First-principles data

Compound; System; Method; E_vac − E_CBM [eV]
B1 yttrium(III) nitride; (210) slab, YN-terminated, with YN beneath, from the bulk band edges; HSE06; 2.59